1. LiTl5O8 in F-43m: r²SCAN free path beyond which half of the heat is carried at 300 K by the Boltzmann equation in r2SCAN 24.6 nm, share of the heat-carrying phonons' scattering that is by four-phonon collisions at 300 K by the Boltzmann equation in r2SCAN 8.2 %
2. tetragonal La4SbTe7 in #115: r2SCAN+rVV10 formation energy -1.61 eV/atom
3. cubic Pa2Os6B in #225, (331) surface: r²SCAN work function 4.20 eV
4. tetragonal AgIn2PSe2 in #119: Boltzmann equation in r2SCAN+rVV10 share of the lattice thermal conductivity that is tunnelling between modes at 300 K by the Boltzmann equation in r2SCAN 7.77 %, ratio of the best direction's lattice thermal conductivity to the worst's at 300 K by the Boltzmann equation in r2SCAN 2.62, lattice thermal conductivity in its worst direction at 300 K by the Boltzmann equation in r2SCAN 0.62 W/(m K), mean width of the phonons, as a share of their frequency, at 300 K by the Boltzmann equation in r2SCAN 4.72 %, mean lattice thermal conductivity at 300 K by the Boltzmann equation in r2SCAN 1.29 W/(m K), mean lattice thermal conductivity in r2SCAN with dispersion forces at 300 K in grains of 20 nm 0.838 W/(m K)
5. orthorhombic Tl2SeS in #69: r²SCAN magnetic moment 0.00 μB/atom
6. orthorhombic Ti4SiN2 in #63: GGA-PBEsol resistivity times mean free path 15.7 10⁻¹⁶ Ω m², resistivity times mean free path, along the best axis 9.3 10⁻¹⁶ Ω m², resistivity times mean free path, along the worst axis 38.0 10⁻¹⁶ Ω m², spin polarisation of the current, negative for the minority spin 0.00 %
7. calcium ferrite-type SrSc2O4, (101) surface: r²SCAN surface energy 1.48 J/m2
8. orthorhombic Zr2CuSi4 in #63, (171) surface: r2SCAN+rVV10 surface energy 1.99 J/m2
9. tetragonal Bi2O2Te in #139: r2SCAN+rVV10 shear modulus 39 GPa, Young's modulus 102 GPa
10. AgAl3As2Se2 in P-4m2: HSE complexity factor of the holes in HSE06 0.9, hole mass in HSE06, in the lightest direction 0.81 mₑ, hole mass in HSE06, in the heaviest direction 1.30 mₑ, least vertical distance from the holes' band to the next, near its edge, in HSE06 0.07 eV, assured complexity factor of the holes in HSE06 0.9, assured density-of-states mass of the holes in HSE06 0.84 mₑ
11. monoclinic InVO2(SeO3)2 in #6: r2SCAN+rVV10 density 4.60 g/cm³, energy above competing phases -7 meV/atom, cohesive energy 4.54 eV/atom [experiment: density 4.498 g/cm³ (calculated from cell, X-ray diffraction)]
12. Sn2P2Se6 in Pc: perturbation theory (r2SCAN) electronic permittivity, as AMSET was given it 9.3
13. AuCu3-type ScGa3, (211) surface: r²SCAN surface energy 1.05 J/m2
14. orthorhombic Th2Cu5Al5 in #47: r²SCAN formation energy -0.45 eV/atom
15. monoclinic SnTe5 in #10: r2SCAN+U+rVV10 shear modulus 13 GPa, Young's modulus 34 GPa
16. cubic MoPd7 in #225: r²SCAN bulk modulus 197 GPa
17. monoclinic TlCoF5 in #15: r²SCAN largest atomic moment 2.58 μB, magnetisation 0.00 T, lead of parallel spins over the best other order -18 meV per magnetic atom
18. monoclinic Ga2AlTe3 in #12: AMSET without the carriers' screening of phonons (r2SCAN's bands fitted to HSE06's, with spin-orbit coupling) mobility of holes at 600 K by AMSET 18 cm²/(V s), peak power factor with holes at 600 K by AMSET 11.9 μW/(cm K²), Seebeck coefficient with 10¹⁹ holes per cm³ at 600 K by AMSET 431 μV/K, peak figure of merit with holes at 600 K for an assumed lattice 0.54, mobility of holes at 600 K by AMSET along the second-best axis 14 cm²/(V s), rate at which polar phonons scatter holes in the pure crystal at 600 K 101.8 per ps
19. tetragonal MgZnGe2As4 in #82: ensemble Monte Carlo (on r2SCAN's valleys corrected by HSE06) drift velocity of electrons at 100 kV/cm 0.53 10⁷ cm/s
20. L13 Pt3Cu: r2SCAN, from the Fermi surface mean plasma frequency 7.41 eV
21. monoclinic MgCd2Se3 in #9: r²SCAN electronic permittivity by r2SCAN 5.54
22. rhombohedral In2O3: a thermal average over PBEsol's bands (fitted to HSE06's) holes' conductivity mass on HSE06's bands 3.570 mₑ
23. monoclinic BiSb3O9 in #11: HSE magnetic moment 0.00 μB/atom
24. trigonal PbBi4Te7 in #164: r²SCAN electron-phonon coupling λ with 0.1 holes per atom in r2SCAN 0.57, logarithmic mean energy of the phonons that couple with 0.1 holes per atom in r2SCAN 5.6 meV, superconducting temperature by anisotropic theory with 0.1 holes per atom in r2SCAN 1.2 K, superconducting temperature with 0.1 holes per atom in r2SCAN 1.1 K